First-principles data

[TASK] an O vacancy with added 2 H near the interface of amorphous SiO2 on amorphous InGaZnO4, 0.8 Å into the amorphous InGaZnO4 from interface 1 (remark: one site in one model; shallow levels aren't counted; the passivant doesn't stay bonded at the defect; includes a wider rearrangement of the stack; its depth differs with its charge): stable charge with the Fermi level at the VBM of amorphous InGaZnO4 = 4 e, stable charge with the Fermi level at the CBM of amorphous InGaZnO4 = 2 e